Calculated properties

Pb2NbTaY2 in #115 by DFT-PBEsol => lowest ω_opt(Γ) (< 0 if imaginary) 61.59 cm⁻¹
PbIn3Ru2 in #53 by MACE-MPA-0 (machine-learned potential) => E_form 0.1 eV atom⁻¹